{"formula": "Zn4GaAl5S12 (zinc gallium aluminum sulfide)", "sg": "P1, no. 1", "xc": "derived from HSE06, and from the study of self-trapping (r²SCAN, with the carrier's self-interaction removed), with any spin-orbit correction", "calculated energy gap, corrected for any spin-orbit coupling, minus the depth of the self-trapped hole (STH) state measured from the VBM [eV]": 1.73}
{"formula": "Cs8N22O2", "sg": "Pc, no. 7", "xc": "derived from HSE06, and from the study of self-trapping (r²SCAN, with the carrier's self-interaction removed), with any spin-orbit correction", "calculated energy gap, corrected for any spin-orbit coupling, minus the depth of the self-trapped hole (STH) state measured from the VBM [eV]": 1.17}
{"formula": "Dy14In2O25", "sg": "P1, no. 1", "xc": "derived from HSE06, and from the study of self-trapping (r²SCAN, with the carrier's self-interaction removed), with any spin-orbit correction", "remark": "4f levels left out", "calculated energy gap, corrected for any spin-orbit coupling, minus the depth of the self-trapped hole (STH) state measured from the VBM [eV]": 2.26}
{"formula": "KTeOF5", "sg": "P1", "xc": "derived from HSE06, and from the study of self-trapping (r²SCAN+rVV10, with the carrier's self-interaction removed), with any spin-orbit correction", "calculated energy gap, corrected for any spin-orbit coupling, minus the depth of the self-trapped hole (STH) state measured from the VBM [eV]": 1.92}
{"formula": "Rb3Mg3CH3Br8", "sg": "Ama2, no. 40", "xc": "derived from HSE06, and from the study of self-trapping (r²SCAN+rVV10, with the carrier's self-interaction removed), with any spin-orbit correction", "calculated energy gap, corrected for any spin-orbit coupling, minus the depth of the self-trapped hole (STH) state measured from the VBM [eV]": 1.64}
{"formula": "GaO2H2Cl", "sg": "C2/c, no. 15", "xc": "derived from HSE06, and from the study of self-trapping (r²SCAN+rVV10, with the carrier's self-interaction removed), with any spin-orbit correction", "calculated energy gap, corrected for any spin-orbit coupling, minus the depth of the self-trapped hole (STH) state measured from the VBM [eV]": 3.34}
{"formula": "Zn8N3H8O2F11", "sg": "Pm, no. 6", "xc": "derived from HSE06, and from the study of self-trapping (r²SCAN+rVV10, with the carrier's self-interaction removed), with any spin-orbit correction", "calculated energy gap, corrected for any spin-orbit coupling, minus the depth of the self-trapped hole (STH) state measured from the VBM [eV]": 2.96}
{"formula": "LiCs3Ge4O10", "sg": "P-42_1m, no. 113", "xc": "derived from HSE06, and from the study of self-trapping (r²SCAN, with the carrier's self-interaction removed), with any spin-orbit correction", "calculated energy gap, corrected for any spin-orbit coupling, minus the depth of the self-trapped hole (STH) state measured from the VBM [eV]": 2.48}
{"formula": "MgAl2Se4", "sg": "I-4", "xc": "derived from HSE06, and from the study of self-trapping (r²SCAN+rVV10, with the carrier's self-interaction removed), with any spin-orbit correction", "calculated energy gap, corrected for any spin-orbit coupling, minus the depth of the self-trapped hole (STH) state measured from the VBM [eV]": 2.59}